DFT results

Task: estimate the r2SCAN+rVV10 result for the (103) facet of Sr$_{2}$Bi (I4/mmm, No. 139) (top layer Sr, then Bi).
Answer: work function 2.06 eV

Task: estimate the r2SCAN meta-GGA result for the (101) facet of Sr$_{4}$Cu$_{2}$Fe$_{3}$O$_{8}$Se$_{2}$ (I4/mmm, No. 139) (top layer 2 Se, then 2 Cu).
Answer: work function 3.41 eV

Q: What does r2SCAN meta-GGA give for the (100) facet of Sr$_{2}$Pt$_{4}$Al$_{3}$Sn (P$\bar{4}$m2, No. 115) (top layer SrPt$_{2}$Al$_{2}$, then SrPt$_{2}$AlSn)?
A: The work function is 3.87 eV.

Task: estimate the r2SCAN meta-GGA result for the (0001) facet of YMgIn (P$\bar{6}$2m, No. 189) (top layer Y$_{3}$In, then Mg$_{3}$In$_{2}$).
Answer: work function 3.54 eV

Q: What does r2SCAN meta-GGA give for the (100) facet of B2 MgAg (top layer Mg, then Ag)?
A: The work function is 3.29 eV.

Q: What does r2SCAN meta-GGA give for the (001) facet of SrCa$_{2}$In$_{2}$Ge (Cmcm, No. 63) (top layer In, then Ca)?
A: The work function is 3.56 eV.

Q: What does r2SCAN meta-GGA give for the (100) facet of Y$_{4}$IrIn (F$\bar{4}$3m, No. 216) (top layer 2 In, then Y)?
A: The work function is 3.69 eV.

Q: What does r2SCAN meta-GGA give for the (100) facet of La$_{4}$Co$_{3}$MnO$_{12}$ (P$\bar{1}$, No. 2) (top layer O, then O and O)?
A: The work function is 4.74 eV.

Task: estimate the r2SCAN meta-GGA result for the (111) facet of rock-salt YP (top layer half a plane of P, then Y).
Answer: work function 5.38 eV

Q: What does r2SCAN meta-GGA give for the (100) facet of Ir$_{4}$Ge$_{3}$Si (Pm, No. 6) (top layer half a plane of Ge, then 2 Ir and Ge)?
A: The work function is 4.74 eV.

Task: estimate the r2SCAN meta-GGA result for the (0001) surface plane of Ba₄YMn₃O₁₂ (#166) (O (out of 3 O) termination above Mn).
Answer: work function 6.36 eV

Q: What does r2SCAN meta-GGA give for the (110) facet of Nb$_{5}$Pd$_{4}$P$_{4}$ (I4/m, No. 87) (top layer Pd, then Pd)?
A: The work function is 4.10 eV.

Task: estimate the r2SCAN meta-GGA result for the (112) surface of Cu5Sn2S7 (C2) (ending in Cu5Sn over Sn).
Answer: work function 4.57 eV

Q: What does r2SCAN meta-GGA give for the (101) facet of NpPd$_{2}$Si$_{2}$ (I4/mmm, No. 139) (top layer Pd, then Si)?
A: The work function is 4.82 eV.

Q: What does r2SCAN meta-GGA give for the (001) surface of MnPd6In (P4/mmm) (ending in PdIn over 2 Pd)?
A: The work function is 4.50 eV.

Task: estimate the r2SCAN meta-GGA result for the (001) facet of Ta$_{2}$Ru (I4/mmm, No. 139) (top layer half a plane of Ru, then Ta).
Answer: work function 3.60 eV

Q: What does r2SCAN meta-GGA give for the (110) facet of Sc$_{3}$InO (Pm$\bar{3}$m, No. 221) (top layer half a plane of Sc, then ScInO)?
A: The work function is 3.28 eV.

Task: estimate the r2SCAN meta-GGA result for the (102) facet of La$_{2}$Mg$_{4}$CoCu (Amm2, No. 38) (top layer half a plane of La, then La and Mg).
Answer: work function 2.65 eV

Task: estimate the r2SCAN meta-GGA result for the (001) facet of tetragonal Nb$_{5}$Ge$_{3}$ (top layer NbGe$_{2}$, then 2 Nb).
Answer: work function 4.62 eV

Q: What does r2SCAN meta-GGA give for the (101) surface of Fe2MnAl (I4mm) (ending in Fe over Al)?
A: The work function is 3.83 eV.

Q: What does r2SCAN meta-GGA give for the (100) facet of MgHf$_{2}$Zn$_{3}$ (P4/mmm, No. 123) (top layer half a plane of Zn, then MgHf$_{2}$)?
A: The work function is 3.97 eV.

Task: estimate the r2SCAN+rVV10 result for the (10$\bar{1}$) facet of Sb$_{2}$AsS$_{2}$ (C2/m, No. 12) (top layer S, then Sb).
Answer: work function 5.38 eV

Task: estimate the r2SCAN meta-GGA result for the (100) facet of GdPtSb (F$\bar{4}$3m, No. 216) (top layer Pt, then GdSb).
Answer: work function 3.89 eV

Task: estimate the r2SCAN+rVV10 result for the (100) facet of rock-salt LaS (top layer LaS, then LaS).
Answer: work function 2.13 eV
As measured, LaS (phase not stated) has a work function of 3.73 eV (1500 K, thermionic emission).

Q: What does r2SCAN meta-GGA give for the (100) facet of CuNiF$_{5}$ (P$\bar{1}$, No. 2) (top layer F, then F and F) (remark: The work function lies outside the usual range, so it may be wrong)?
A: The work function is 9.05 eV.

Task: estimate the r2SCAN+rVV10 result for the (101) surface of KEuCu2Te4 (P4mm) (ending in Te over Te and Cu).
Answer: work function 4.67 eV

Q: What does r2SCAN meta-GGA give for the (001) facet of Nb$_{4}$CoSi (P4/mcc, No. 124) (top layer 4 Nb, then CoSi)?
A: The work function is 4.14 eV.

Task: estimate the r2SCAN+rVV10 result for the (211) facet of La$_{4}$As$_{3}$ (I$\bar{4}$3d, No. 220) (top layer La, then La and As).
Answer: work function 2.49 eV

Task: estimate the r2SCAN meta-GGA result for the (111) facet of B2 IrAl (top layer half a plane of Ir, then Al).
Answer: work function 4.89 eV

Q: What does r2SCAN meta-GGA give for the (510) facet of TiTa$_{3}$Nb (C2/m, No. 12) (top layer TiTa$_{3}$Nb, then TiTa$_{3}$Nb)?
A: The work function is 4.61 eV.

Q: What does r2SCAN meta-GGA give for the (110) facet of CaCuRhO$_{4}$ (Imma, No. 74) (top layer half a plane of Ca, then 2 O)?
A: The work function is 3.90 eV.

Q: What does r2SCAN meta-GGA give for the (101) surface of SrRh2F11 (I4/mcm) (ending in F over F and F)?
A: The work function is 8.07 eV.